Simulation summary

compound & space group & case & method & remark & result \\
\hline
Li single atom + V_Te(top) in free-standing 1H-MoTe2 monolayer & - & - & HSE06+rVV10 on r2SCAN+rVV10 geometries & not checked against measurements & energy barrier for penetration through the sheet from above, measured from the landing site 2.31 eV; penetration barrier from below, relative to the landing site 1.79 eV \\
Si & Fd-3m & Sc on Si's site at the intrinsic stacking fault on (111), charge -1, relative to its site in the bulk & HSE06 on r2SCAN geometries (VASP) & not checked against measurements & E_seg (hexagonal stacking, 0.4 Å from the fault midplane) -0.154 eV; E_seg (hexagonal stacking, 2.8 Å from the fault midplane) -0.056 eV \\
one Mn atom on free-standing graphene with a single C vacancy, at 2% biaxial tension & - & - & RPBE on r2SCAN+rVV10 geometries & the same calculation in r2SCAN+rVV10 missed its lab check & Eb at the lowest-energy site, relative to the free atom (positive = bound) 6.09 eV; transition-state energy for penetration relative to the free atom -3.82 eV \\
amorphous In-Ga-Zn oxide (In:Ga:Zn = 1:1:4) & - & O atom (bonded to 1 Ga and 3 Zn; 3.85 Å from the defect) at an O vacancy (charge 0; the missing O was bonded to 1 In, 1 Ga and 1 Zn; nearest metals In at 1.9 Å, Zn at 2.0 Å, Ga at 2.0 Å, Zn at 3.2 Å and Zn at 3.3 Å) & DFT (r2SCAN) & not checked against measurements; a learned potential made the glass; it may ionize in a larger cell; with the core hole its sign may differ & initial-state O 1s core-level binding energy shift relative to the O average in the defect-free film 0.13 eV; initial-state ΔBE(O 1s) vs. the same atom without the defect 0.35 eV \\
Si0.5Ge0.5(100)-(2×1), with one Cl on each dimer atom & - & etch step (*Ge)2(*GeCl)SiCl + HCl(g) → (*Ge)2SiCl2 + *GeHCl (HCl breaking the Si-Ge dimer bond), at the Si that starts bonded to Cl at 2.04, Ge at 2.38, Ge at 2.39 and Ge at 2.46 Å, whose 2.46 Å bond breaks, 1.22 nm² cell & r2SCAN+rVV10 & one random arrangement of the alloy & transition-state shift in the cell's outward dipole moment, referenced to the surface before the step 0.15 e Å; q_Hirshfeld(reacting Ge, TS) 0.04 e; q_Hirshfeld(reacting Si, TS) 0.16 e; q_Hirshfeld(reacting Cl, TS) 0.09 e; q_Hirshfeld(reacting H, TS) 0.03 e; shift in the cell's outward dipole moment in the adsorbed-product state, referenced to the surface before the step 0.00 e Å \\
gaseous NbS2 & - & name: niobium disulfide & ωB97M-V without VV10//ωB97X-D3(BJ) & - & dipole moment 5.57 D \\
the gas-phase dissociative ionization e⁻ + CF2BrCF2Br → CF2Br⁺ + CF2Br + 2 e⁻ & - & parent molecule: 1,2-dibromotetrafluoroethane & B2GP-PLYP-D3(BJ)//ωB97X-D3(BJ) & this method's mean absolute error is over its lab check's limit & reaction threshold energy from thermochemistry at 0 K 11.99 eV \\
amorphous InGaZnO_x (In/Ga/Zn molar ratio 5/1/3) & - & O atom (bonded to 1 In and 2 Ga at 1.84 to 2.16 Å), defect-free, quenched sample 1 & HSE06 on r2SCAN geometries & such values missed their lab check; a learned potential made the glass & NQCC C_Q for ¹⁷O 5.59 MHz \\
Sr3Tl5 & Cmcm & r2SCAN structure, axes b < a < c & LAK & - & G/A (ballistic) across (111) 0.246 ×10¹⁵ S/m² \\
single Al adatom at a B-type step on Al(111) with In in every other edge site & - & - & transition-state theory on RPBE with r2SCAN+rVV10's prefactor & the same calculation in r2SCAN+rVV10 missed its lab check on barriers; the adatom is metastable, as it's lower once it enters or rearranges the surface; the added element's arrangement is assumed & Γ_edge per path for hops along the step foot at 25 °C 4e+08 s⁻¹; Γ_edge per path for hops along the step foot at 100 °C 2.5e+09 s⁻¹; Γ_edge per path for hops along the step foot at 250 °C 2.1e+10 s⁻¹; Γ_edge per path for hops along the step foot at 400 °C 6.6e+10 s⁻¹ \\
reaction Ru(tmm)(CO)3(g) + 11 O3(g) → Ru(s) + 4 CO2(g) + 3 CO(g) + 11 O2(g) + 3 H2O(g) & - & tmm: trimethylenemethane & r2SCAN+rVV10//rev-vdW-DF2 & this method missed its lab check, putting depositions too far uphill & ZPE-uncorrected reaction energy (electronic energies only) -40.21 eV; reaction free energy ΔG(T = 200 °C, pi = 1 bar for each gas) -46.37 eV; reaction free energy ΔG(T = 300 °C, pi = 1 bar for each gas) -47.66 eV; reaction free energy ΔG(T = 400 °C, pi = 1 bar for each gas) -48.93 eV \\
a regular B-N bond near the interface of h-BN on monolayer MoS2 & - & 1.8 Å into the h-BN from interface 1, total charge 0, reaction: among the atoms of B-N + H2, a step that breaks H-H and forms B-H and N-H & HISS & one path at one site in one model; an end point may not be fully relaxed; may include a change elsewhere in the stack; not checked against measurements & energy of the initial state with respect to the neutral site plus free H2 0.98 eV; formation energy of the final state from the neutral site and gas-phase H2 2.22 eV \\